Computed values

Crystal, Symmetry, Case, Functional, Remark, Result
SiO2, P3121, "α-quartz prototype, biaxial tensile loading, εxx = εyy, σzz = 0, z ⊥ (0001)", RPBE, -, average biaxial true stress at 8% equibiaxial strain 10.5 GPa; average biaxial true stress at 10% equibiaxial strain 13.3 GPa; average biaxial true stress at 12% equibiaxial strain 16.1 GPa; average biaxial true stress at 14% equibiaxial strain 18.9 GPa; average biaxial true stress at 16% equibiaxial strain 21.6 GPa; average biaxial true stress at 18% equibiaxial strain 24.4 GPa
Al2O3 (aluminum oxide), R-3c, "corundum phase, (10-10) biaxial tension, equal in-plane strains, relaxed along the plane normal", r2SCAN, past the first instability in r2SCAN, average biaxial true stress at 9.4% equibiaxial strain 34.3 GPa; average biaxial true stress at 9.8% equibiaxial strain 34.5 GPa; average biaxial true stress at 10% equibiaxial strain 34.6 GPa; average biaxial true stress at 10.2% equibiaxial strain 34.1 GPa; average biaxial true stress at 10.5% equibiaxial strain 30.1 GPa; average biaxial true stress at 11% equibiaxial strain 21.5 GPa